Computed values

With r²SCAN, we obtain for DyNi4Cd [F-43m] an average volume per atom of 14.0 Å³ per atom.
Calculations on B3NaSi [#62] (temperature: 300, bands: hse06, carriers: electrons, doping: 19) with r2SCAN's bands fitted to HSE06's (without spin-orbit coupling) yield a HSE06 bandgap used in the calculation of 0.74 eV.
With Boltzmann equation in the hybrid HSE06, we obtain for Bi2O7Ti2 [#46] a mean relative phonon linewidth at room temperature (HSE06) of 11.3 %.
With r²SCAN, we obtain for Au4Pt2Ra2Th [#164] an average volume per atom of 27.1 Å³ per atom.
Calculations on I3In [#70] with r²SCAN yield a lattice thermal conductivity along the most conductive direction at room temperature (BTE, r2SCAN) of 0.77 W m-1 K-1.
With r²SCAN, we obtain for the (01-18) facet of P2SY4 [#166] a surface energy of 0.80 J/m².
Calculations on CoCsHoSe3 [#63] with r2SCAN+rVV10 (remark: 4f moments left out) yield a maximum magnetic moment on an individual atom of 2.30 Bohr magnetons, a spontaneous magnetization of 0.00 T and an energy by which FM order is favored over the best competing order of -53 meV per magnetic atom.
Calculations on the (123) facet of NW7 [#87] with r²SCAN yield a surface energy of 2.98 J/m².
Calculations on the (103) facet of Pd3S2Se [#131] with r2SCAN+rVV10 yield a WF of 5.46 eV.
Calculations on Pd5SnGe2 [I4/mcm] (wavelength: 1240, thickness: 10) with r²SCAN yield a smallest principal plasma frequency ħω_p of 3.95 eV, an E_p,mid/E_p,max of the three principal plasma energies of 0.80, a spectral reflectance at 1240 nm of 66 %, a plasmonic figure of merit −ε′/ε″ at 1240 nm of 0.18, a CIELAB L* of 80 and a CIELAB red–green component of -1.
With r²SCAN, we obtain for O3RbTa [#160] an electronic part of the relative permittivity at the r²SCAN level of 4.79.
Calculations on 2H-GaSb (temperature: 900, bands: hse06, carriers: electrons, doping: 19) with perturbation theory (r2SCAN) yield a clamped-ion permittivity ε_∞ used for AMSET transport calculations of 14.3.